First-principles data

With PBEsol, we obtain for intermetallic TaNi2Al (P4/mmm, #123) (remark: without LO-TO splitting) a highest Γ-point phonon frequency of 322 cm⁻¹.
Calculations on indium tin oxide (In2SnO5) (Cmcm, #63) with r2SCAN (remark: doubtful) yield a direction-averaged hole mass mh (harmonic mean) of 1.155 m_0.